Simulation summary

Within CHGNet 0.3.0+D3(BJ) (machine-learned potential), orthorhombic Cs4HFBr2 (Cmmm) ((010) biaxial strain, ε = -3.6%) is found to have an energy relative to the unstrained cell of 9.230 meV/atom and a mean in-plane stress, positive in tension of -1.228 GPa.